Computed values

compound & space group & case & method & ionization potential (semilocal DFT) [eV] & CBM depth below vacuum (semi-local functional) [eV] & experiment \\
\hline
chalcopyrite copper gallium sulfide(1 1 0) surface & - & atoms: as cut & r²SCAN+rVV10 & 5.05 & 3.64 & - \\
LiGaO2 (lithium gallate) & Pna21 & (0 1 0) face & r²SCAN+rVV10 & 7.21 & 3.26 & - \\
PdS6Br2(1 0 0) surface & P21/c & - & r²SCAN+rVV10 & 6.63 & 4.82 & - \\
yttrium bismuth chloride YBiCl6 & Amm2 & (1 0 0) face, against: GaAs & r²SCAN+rVV10 & 7.14 & 3.71 & - \\
AlSb & F-43m & (110) surface & r²SCAN+rVV10 & 5.06 & 3.63 & ionisation energy 5.15 eV (single crystal, (110) face, photoelectric threshold), electron affinity 3.65 eV (single crystal, (110) face, photoelectric threshold minus gap) \\
ZnInAlSe4 & I-4 & (102) surface & r²SCAN+rVV10 & 6.50 & 4.53 & - \\
TlBF4 & Pnma & (001) surface & r²SCAN+rVV10 & 8.05 & 2.08 & - \\
AlCuTeSe(1 0 1) surface & I212121 & - & r²SCAN+rVV10 & 5.20 & 3.92 & - \\
pyrite-type platinum diphosphide(1 0 0) surface & - & - & r²SCAN+rVV10 & 5.95 & 4.43 & - \\
defect chalcopyrite Al2HgSe4(1 0 0) surface & I-4 & - & r²SCAN+rVV10 & 6.80 & 4.74 & - \\
gallium uranium oxide Ga2UO6 & P-31m & (10-11) face & r²SCAN+rVV10 & 8.36 & 6.65 & - \\
titanium tin oxide TiSnO4 & Cmmm & (1 0 0) face & r²SCAN+rVV10 & 7.49 & 5.27 & - \\
gallium aluminum sulfide GaAlS3 & R-3m & (0001) face & r²SCAN+rVV10 & 7.61 & 5.39 & - \\
defect chalcopyrite cadmium gallium selenide(1 0 0) surface & I-4 & - & r²SCAN+rVV10 & 6.77 & 4.82 & - \\
AlAsO3 & R-3 & (0001) surface & r²SCAN+rVV10 & 6.04 & 1.82 & - \\
CsSb4O6I(0001) surface & P6/mmm & - & r²SCAN+rVV10 & 5.92 & 3.15 & - \\